Within rMGGAC, 2H-tungsten telluride (P6_3/mmc, no. 194) (under biaxial strain of +2.4% in the (0001) plane) is found to have a computed smallest direct gap of 0.913 eV.
Within HSE, Ga2LiCsS4 (I-4, no. 82) is found to have a computed smallest direct gap of 3.183 eV.